{"formula": "Li3Mg2NpO6", "sg": "C2/m, monoclinic", "xc": "r2SCAN", "sizes of spin moments (with spin-orbit coupling, Np) [μB]": 1.65, "net spin moment (with spin-orbit coupling) [μB per formula unit]": 1.89}
{"formula": "linarite (PbCu(SO4)(OH)2)", "xc": "r²SCAN+U+rVV10", "sizes of spin moments (with spin-orbit coupling, Cu) [μB]": 0.72, "net spin moment (with spin-orbit coupling) [μB per formula unit]": 1.00}
{"formula": "MnTeSe", "sg": "P3m1, trigonal", "xc": "r²SCAN+rVV10", "sizes of spin moments (with spin-orbit coupling, Mn) [μB]": 3.51, "sizes of spin moments (with spin-orbit coupling, Te) [μB]": 0.25, "net spin moment (with spin-orbit coupling) [μB per formula unit]": 3.12}
{"formula": "Ag2Sc2PaS6", "sg": "C2/m, monoclinic", "xc": "r2SCAN", "sizes of spin moments (with spin-orbit coupling, Pa) [μB]": 0.70}
{"formula": "Mn2Fe2NiIrAl2", "sg": "P-4m2, tetragonal", "xc": "r2SCAN", "sizes of spin moments (with spin-orbit coupling, Mn) [μB]": 3.29, "sizes of spin moments (with spin-orbit coupling, Ni) [μB]": 0.59}
{"formula": "LiTl2MnCl6", "sg": "P-3m1, trigonal", "xc": "r²SCAN+U+rVV10", "sizes of spin moments (with spin-orbit coupling, Mn) [μB]": 3.93, "net spin moment (with spin-orbit coupling) [μB per formula unit]": 4.00}
{"formula": "MnSb2O6", "sg": "C2/m, monoclinic", "xc": "r²SCAN+U", "sizes of spin moments (with spin-orbit coupling, Mn) [μB]": 4.04}
{"formula": "AgAuF5", "sg": "C2/c, monoclinic", "xc": "r²SCAN+rVV10", "sizes of spin moments (with spin-orbit coupling, Ag) [μB]": 0.43}
{"formula": "Ba2Bi2CuZnF14", "sg": "C2/c, monoclinic", "xc": "r²SCAN+U", "sizes of spin moments (with spin-orbit coupling, Cu) [μB]": 0.80, "net spin moment (with spin-orbit coupling) [μB per formula unit]": 1.00}
{"formula": "PuMnBe2H8", "sg": "P-31m, trigonal", "xc": "r2SCAN", "sizes of spin moments (with spin-orbit coupling, Pu) [μB]": 4.22}
{"formula": "Rb2PuO3", "sg": "C2/m, monoclinic", "xc": "r²SCAN+U", "sizes of spin moments (with spin-orbit coupling, Pu) [μB]": 3.46, "net spin moment (with spin-orbit coupling) [μB per formula unit]": 3.86}
{"formula": "Cs3Ce2AcTe6", "sg": "C2/m, monoclinic", "xc": "r²SCAN+rVV10", "sizes of spin moments (with spin-orbit coupling, Ce) [μB]": 1.04}